DFT results

Tl2SnAs2Se6 [P-3]; r2SCAN+rVV10; mn* parallel to the (001) plane 0.41 m_0; electron effective mass along the c axis 0.38 m_0
AuBr2 [P-1, No. 2]; r2SCAN+rVV10; effective mass of electrons at an angle of 14° to [01−1] 0.72 m_0; effective mass of electrons at an angle of 15° to [011] 1.4 m_0; electron effective mass at 13° from the normal to the bc plane 3.4 m_0
Ca3GaN3 [R3m]; DFT (r2SCAN); mn* parallel to the (001) plane 0.29 m_0; electron effective mass along the c axis 0.35 m_0
C11H9CdN7O4 [P-1, No. 2]; r2SCAN+rVV10; effective mass of electrons at an angle of 14° to [01−1] 4.4 m_0; effective mass of electrons at an angle of 24° to [111] 6.7 m_0; effective mass of electrons at an angle of 16° to [1−1−1] 10 m_0
Li3GaAs2 [Ibam, No. 72]; DFT (r2SCAN); electron effective mass along b 0.28 m_0; electron effective mass along the c axis 0.38 m_0; conduction-band effective mass along a 0.41 m_0
CoMn4O8 [R-3m, No. 166]; r2SCAN+U; mn* parallel to the (001) plane 1.7 m_0; electron effective mass along the c axis 1.8 m_0
BaAg2Se2 [C2/c, No. 15]; r2SCAN+rVV10; electron effective mass along b 0.17 m_0; electron effective mass at 5° from the normal to the bc plane 0.28 m_0; conduction-band effective mass at 5° from the c axis 0.63 m_0
Cs3Pm2YS6 [C2/m, No. 12]; r2SCAN+rVV10; electron effective mass along b 0.46 m_0; conduction-band effective mass along a 0.46 m_0; out-of-plane (⊥ ab) electron effective mass m* 0.59 m_0
K3Tb2ErO6 [C2/m]; DFT (r2SCAN); effective mass of electrons at an angle of 17° to [10−1] 0.68 m_0; conduction-band effective mass normal to that direction 0.67 m_0
EuHfO3 [Imma, No. 74]; DFT (r2SCAN); conduction-band effective mass along a 0.39 m_0; electron effective mass along the c axis 0.44 m_0; electron effective mass along b 0.89 m_0
KTlCaCl6 [P-31c, No. 163]; r2SCAN+rVV10; mn* parallel to the (001) plane 1.7 m_0; electron effective mass along the c axis 3.1 m_0
YNb3S6 [P6_3/mcm, No. 193]; DFT (r2SCAN); mn* parallel to the (001) plane 0.61 m_0; electron effective mass along the c axis 0.42 m_0
RaLa2PdO5 [P4/mbm, No. 127]; DFT (r2SCAN); mn* parallel to the (001) plane 5.8 m_0; electron effective mass along the c axis 18 m_0
Na4O(CO3) [P1]; DFT (r2SCAN); electron effective mass me* (4° off the b-axis) 0.51 m_0; effective mass of electrons at an angle of 9° to [101] 0.55 m_0; electron effective mass at 23° from the normal to the bc plane 0.69 m_0
K3CuP2S7 [P2_1/c, No. 14]; r2SCAN+rVV10; electron effective mass along b 1.4 m_0; conduction-band effective mass at 11° from the c axis 1.4 m_0; electron effective mass at 11° from the normal to the bc plane 5.4 m_0
Li3Ce2ScSe6 [C2/m, No. 12]; DFT (r2SCAN); me* along [101] 0.73 m_0; electron effective mass along b 0.74 m_0; effective mass of electrons at an angle of 2° to [10−1] 1.1 m_0